DFT results

MS2 predicts that HgPd3 (P63/mmc) (remark: doubtful) has a density of states within about 0.4 eV of the Fermi level of 0.773 states/eV per atom. LDA gives Mo3TiTe8 (Pm) a density of states within about 0.4 eV of the Fermi level of 0.494 states/eV per atom.